Calculated properties

Li4V5O8(AsO4)3 [Pm, #6] / r²SCAN+U (remark: the magnetic order is undecided) / magnetization M 0.12 μ_B/atom
Co2OsPd2 [P4/mmm] / DFT (r2SCAN) / maximum local magnetic moment 2.25 μB / magnetization 0.45 T / absolute DOS spin polarization at E_F 21 % / magnetic energy difference ΔE = E_other − E_FM (lowest-energy other order) -26.2 meV per magnetic atom
MnGaCrO5 [Cc, #9] / r²SCAN+U / magnetization M 0.00 μ_B/atom
NbIrGe [Pnma, #62] / DFT-PBE / formation energy per atom -0.53 eV per atom
RbTlCa2F6 [Fm-3m, #225] / r²SCAN0 / formation energy per atom -3.55 eV per atom
Zr3Pt3Sb4 [I-43d] / LAK / computed minimum direct gap minus fundamental gap with the LAK functional 0.26 eV
Cr2S2Cl [Pnma, #62] / r²SCAN+rVV10 / formation energy per atom -1.12 eV per atom
WNi3 [P63/mmc, #194] / DFT (r2SCAN) / magnetization M 0.00 μ_B/atom